V$_3$MnLi$_2$O$_8$ (space group R3m), at 8 gigapascals by mBJ (remark: doubtful) → hole mass (harmonic mean over directions) 1.706 m_e